monoclinic HfO₂, Tiᵢ, total magnetization (μB): 0 for q = +2, 1 for q = +1 by hybrid DFT (HSE06) (remark: the spin is unsure; a lower electronic state was found; such energies were too low in their lab check) → vertical emission energy for recombination of a conduction band electron with the defect in charge state +2 0.72 eV, vertical photoionization energy for electron emission from charge state +1 2.44 eV